Calculated properties

Nb6AlIn (space group Pm-3)
functional: MACE-MPA-0 (machine-learned potential)
remark: doubtful: the cell and its end members may not have kept one structure
Nb<sub>3</sub>Al–Nb<sub>3</sub>In mixing energy (Pm-3n endmembers as reference): 0.334 meV atom⁻¹